DFT results

r²SCAN+rVV10 run on initially bare (100) surface of ZrN after replacing 1.2 N per nm² with 3 F each, 0.84 nm² surface cell (remark: from a provisional projection) finished: mean ICOHP of the intact back bonds to N before the modification (surface Zr bonded to 1 F of the added atoms) = -3.71 eV, mean ICOHP of the intact back bonds to N after the modification (surface Zr bonded to 1 F of the added atoms) = -3.47 eV